Simulation summary

Fe1 Mn1 in P-3m1, #164 by HSE06 => D(E) averaged from about 0.4 eV below to about 0.4 eV above E_F 0.614 states/eV per atom, mixing enthalpy (reference states: Fe and Mn, both in space group P6/mmm) 880.7 meV atom⁻¹
Ca3 Ge3 Pt2 in P2₁/m, #11, V_Ge⁰ center (9-fold site), periodic cell with 32 atoms by LDA => D(E) averaged from about 0.4 eV below to about 0.4 eV above E_F 0.507 states/eV per atom
Mn2 Si1 W1(110) surface in Fm-3m, #225, film 10.1 angstroms in thickness by HISS => D(E) averaged from about 0.2 eV below to about 0.2 eV above E_F 0.235 states/eV per atom, spin polarisation near the Fermi level -6.80 %, maximum site-projected spin moment 3.527 μB
As2 Ba1 Ir1 Ru1 in I-4m2, #119 by PBEsol => atomic volume 20.9 A^3/atom
C3 Hf1 Si2 in P3m1, #156, Al_Si center (site 4 of 4), doped with 6.25% aluminum by HSE06 => calculated E_gap (HOMO-LUMO) 0.000 eV
Mg3S2Se in Immm, (100) surface, 7.4 Å film by PBEsol => surface energy γ 0.88 J m⁻²
Ag3 Au2(100) surface in Fdd2, #43, film 9.7 angstroms in thickness by r2SCAN => mean nearest-neighbor separation 2.799 Å, slab thickness between the outermost nuclei 7.331 Å, shortest interatomic distance 2.788 Å
CaAuGa in Imm2, (100) surface, 9.0 Å film by r2SCAN => work function Φ 3.56 eV
Nb2CoAl3 in P63/mmc by MS-PBEl => D(E) averaged from about 0.4 eV below to about 0.4 eV above E_F 0.666 states/eV per atom
Nb5 Te4 in I4/m, #87, W_Nb center (7-fold site), substituted fraction x = 1/15 by PBEsol => D(E) averaged from about 0.4 eV below to about 0.4 eV above E_F 0.643 states/eV per atom
delafossite CuAlO2 in R-3m, W substituting for Al, 1 in 13 by PBEsol => total magnetization of the cell 3 μB
Bi1 O6 Sc1 Sr2 in P2₁/c, #14 by HISS+SOC (remark: doubtful) => CBM effective mass 0.64 m₀
Al1 As2 Ga1 In1 Sb1 in P1, #1 by HSE06 => CBM effective mass 0.07 m₀
Cd1 O8 Sc4 Zn1 in F-43m, #216, Zn_Sc⁰ center, periodic cell with 28 atoms by optB86b-vdW => total magnetization of the cell 0.999 μB, maximum site-projected spin moment 0.128 μB
K1 Te2 Zr1(11-20) surface in R3m, #160, film 8.1 angstroms in thickness by HISS+SOC (remark: doubtful) => electron affinity (EA) 3.30 eV
Al1 Ga3 P2 Sb2 in Pm, #6, P_Sb⁰ center (next to 4 Ga), periodic cell with 32 atoms by evGW0@r²SCAN => calculated largest energy gap near the Fermi level 0.719 eV, calculated E_gap (HOMO-LUMO) 0.719 eV
Al2 As1 In1 N2 in Cm, #8, V_Al⁰ center (site 1 of 4), supercell size: 36 atoms, reference: pure elements by HSE06 (remark: doubtful: it includes the strain energy of another functional's geometry) => energy of formation 3.19 eV
Co3 Ni1 in P6₃/mmc, #194, W_Ni center, substituted fraction x = 1/6 by vdW-DF-cx (remark: doubtful: it includes the strain energy of another functional's geometry) => substitution energy E_sub 0.67 eV
C4 Si3 Ti1(010) surface in Cm, #8, film 6.3 angstroms in thickness by HSE06 => ionisation energy 5.44 eV
As2 Cs1 Ru2(101) surface in I4/mmm, #139, film 7.7 angstroms in thickness by SevenNet-l3i5 (machine-learned potential) => surface energy γ 0.85 J m⁻²
MgHgZnS3 in Imm2, (010) surface, 8.0 Å film by SG4 => ionisation energy 5.67 eV
Pd5 Pt2(001) surface in C2/m, #12, film 12.2 angstroms in thickness by PBEsol => surface energy γ 2.05 J m⁻²
N8 Si5 Sn1 in F-43m, #216 by PBEsol => ΔE_f -0.87 eV per atom
Ge1 Pd1 Pt1(100) surface in I-4m2, #119, film 9.9 angstroms in thickness by HSE06 => D(E) averaged from about 0.2 eV below to about 0.2 eV above E_F 0.357 states/eV per atom
Ni1 Pd1 Sn1 Ti1 in F-43m, #216, V_Pd⁰ center, supercell size: 32 atoms, reference: pure elements by PBEsol => energy of formation 0.82 eV
wolframite InNbO₄(010) surface, film 5.8 angstroms in thickness by HSE06 => calculated minimum vertical band gap 4.800 eV
Cu1 Si1 Y1 in P-6m2, #187, V_Si⁰ center, periodic cell with 36 atoms by PBEsol (remark: doubtful: it relaxed to a cell whose proportions differ from the given one's by over 8%) => D(E) averaged from about 0.4 eV below to about 0.4 eV above E_F 0.608 states/eV per atom
Ga3 Rh1 Sc2 in P6₃/mmc, #194 by r²SCAN+rVV10 => ΔE_f -0.84 eV per atom
Ba1 Ca1 In1 Zn1 in F-43m, #216, Ba_Ca⁰ center, periodic cell with 32 atoms by r2SCAN => D(E) averaged from about 0.4 eV below to about 0.4 eV above E_F 0.694 states/eV per atom
Ti5Se4 in I4/m, Ir substituting for Ti (12-fold site), 1 in 15 by PBEsol => D(E) averaged from about 0.4 eV below to about 0.4 eV above E_F 0.735 states/eV per atom
NaHClBr in Cm, (010) surface, 6.6 Å film by PBEsol => electron affinity (EA) 1.99 eV
S3 Se2 Sn4 Te3 in P3m1, #156, V_Se⁰ center (site 2 of 2), periodic cell with 36 atoms by r²SCAN+D3(BJ) (remark: doubtful: a reported test of magnetic order or of stability may not show what is said of it) => average displacement of first-nearest-neighbor atoms away from the defect site -0.471 Å, largest atomic shift in the host crystal 1.354 Å